Calculated properties

formula  symmetry  case  method  remark  result
bare Cu(100)  -  ordered monolayer of the thiol C10H5F17S (R-SH → RS* + ½ H2, R = 1H,1H,2H,2H-perfluorodecyl), 2.63 molecules per nm², 1 per cell  rev-vdW-DF2  this kind of calculation missed its lab check; without the metal adatoms that real thiolates bind  ML thickness (top atom of uncoated substrate to top atom of film, leaving out H) 11.3 Å
F_O defect in amorphous Ga2O3  -  at an O site with original Ga–O bond lengths of 1.81, 1.89 and 1.90 Å, EF at the CBM, referenced to ½F2 and ½O2  hybrid DFT (HSE06)  a learned potential made the glass; not checked against measurements; one site in one model; the ion has left its site, so it's more like an interstitial near a neutral vacancy  energy of formation for charge state -1 -0.03 eV
Os2Lu  P6_3/mmc  -  DFT-PBEsol  not checked against measurements  ρλ along the a axis at constant λ 15.2 ×10⁻¹⁶ Ω m²; c-axis ρ₀λ figure of merit in the constant-mean-free-path approximation 6.14 ×10⁻¹⁶ Ω m²; direction-averaged ρ₀λ product (constant mean free path approximation) 10.2 ×10⁻¹⁶ Ω m²
gas-phase ion-pair formation e⁻ + SbH2(OEt) → SbH(OEt)⁺ + H⁻ + e⁻  -  -  PBE0-D3(BJ)//ωB97X-D3(BJ)  not checked against measurements  0 K thermochemical threshold energy 9.70 eV
diamond cubic Si  Fd-3m  interstitial titanium (Ti_i), charge +1, spin 3/2, about Td symmetry, nucleus: Ti with 10 Si at 2.47 to 2.77 Å, part of the defect and with the most spin  DD-PBE0 on HSE06 geometries  transition-metal guests' couplings missed their lab check; the orbital term is left out, and may be large  A_dip(⁴⁷Ti) (A∥ = A_iso + 2A_dip) 0.00 MHz
low-density amorphous structure of InGaZnO4 at 4.75 grams per cubic centimetre  -  O atom (bonded to 1 In, 1 Ga and 2 Zn; 3.24 Å from the defect) at an O vacancy (charge 0; the missing O was bonded to 1 Ga and 2 Zn; nearest metals Ga at 1.5 Å, Zn at 1.7 Å, Zn at 2.8 Å, In at 3.1 Å and Ga at 3.6 Å)  DFT (r2SCAN)  such values missed their lab check; a learned potential made the glass; the sign means little, as η is near 1  nuclear quadrupole coupling constant C_Q of ¹⁷O 1.57 MHz; EFG asymmetry parameter η 0.91
Co  P6_3/mmc  free-standing 0.85 nm diameter [0001] nanowire, 22 atoms in one repeat length  RPBE on rescaled PBEsol geometries  -  electronic density of states at the Fermi energy, N(EF) 1.24 states/(eV atom)
isolated system of one neutral oxygen atom and one neutral phosphorus atom  -  lowest-energy electronic solution found, vs. two non-interacting atoms  scalar-relativistic Hartree-Fock  not checked against measurements  potential energy of interaction with the atoms 0.8 Å apart 71.02 eV; potential energy of interaction with the atoms 0.9 Å apart 36.94 eV; potential energy of interaction with the atoms 1 Å apart 17.39 eV; potential energy of interaction with the atoms 1.1 Å apart 6.568 eV; potential energy of interaction with the atoms 1.2 Å apart 0.892 eV; potential energy of interaction with the atoms 1.3 Å apart -1.772 eV
Mn substituting for Ru at the Σ5 (310)[001] symmetric tilt grain boundary in CsCl-type RuAl  -  1.18 solute atoms per nm²  DFT-PBEsol  not checked against measurements  E_seg (best site, relative to the matching site in bulk RuAl, negative if bound) -0.31 eV
single oxygen vacancy with 2 extra H near the amorphous SiO2/amorphous InGaZnO4 heterointerface (model 2)  -  at a depth of 5.7 Å in amorphous SiO2 from interface 1  DFT (r2SCAN)  one site in one model; the passivant doesn't stay bonded at the defect; includes a wider rearrangement of the stack; its depth differs with its charge; not checked against measurements  E_bind (>0 if bound) with respect to 2 separate H_i at 5.0 Å inside a-SiO2, EF at the a-InGaZnO4 valence-band maximum -0.39 eV; binding energy (positive if bound) relative to 2 separate atoms of interstitial H 5.0 Å into the amorphous SiO2, Fermi level at mid-gap of amorphous InGaZnO4 -0.39 eV
individual ruthenium adatom on a two-monolayer pseudomorphic niobium film on W(110)  -  -  transition-state theory on PBEsol with r²SCAN+rVV10's prefactor  not checked against measurements; the added element's arrangement is assumed  hopping rate per path in the easiest direction at 25 °C 110000 s⁻¹; hopping rate per path in the easiest direction at 100 °C 2.9e+06 s⁻¹; hopping rate per path in the easiest direction at 250 °C 1.2e+08 s⁻¹; hopping rate per path in the easiest direction at 400 °C 9.7e+08 s⁻¹
I adatom layer on the Al-terminated (001) face of the θ phase, CuAl2  -  slab area 1.46 × 10⁻¹⁴ cm² per cell  rev-vdW-DF2  -  φ (coverage 6.2 nm⁻²) 4.96 eV; average QTAIM (Bader) charge per adsorbate at 6.2 nm⁻² -0.66 e; φ (coverage 6.8 nm⁻²) 4.96 eV; average QTAIM (Bader) charge per adsorbate at 6.8 nm⁻² -0.66 e